Compound & Space group & Case & Theory & Result \\
\hline
monoclinic intermetallic MnNi$_{2}$Bi & #11 & - & r2SCAN+rVV10 & ΔH$_{f}$ -0.1 eV/atom \\
(100)-oriented tetragonal zinc aluminum sulfide ZnAl$_{2}$S$_{4}$ surface & #82 & - & r2SCAN & ionization energy 6.6 eV \\
rhombohedral nickel indium oxide NiIn$_{2}$O$_{5}$ & #148 & - & r2SCAN+U & ΔH$_{f}$ -1.4 eV/atom \\
(100)-oriented orthorhombic As$_{2}$Se$_{3}$ surface & #62 & - & r2SCAN+D4 & specific surface energy 0.2 J/m² \\
NbTc2Sb & Fm-3m & - & r2SCAN & ΔH$_{f}$ -0.3 eV/atom \\
tetragonal hafnium iridium indium boride HfIr$_{12}$In$_{3}$B$_{2}$ & #115 & compare: mixture & LDA against the same mixture relaxed again & energy above the competing phase assemblage in the local-density approximation 25 meV per atom \\
cubic strontium molybdenum oxide SrMo$_{8}$O$_{24}$ & #200 & - & r2SCAN & calculated bandgap energy 0.0 eV \\
monoclinic manganese iron oxide MnFeO$_{3}$ & #15 & - & r2SCAN+U & net spin moment 0.0 Bohr magnetons per atom \\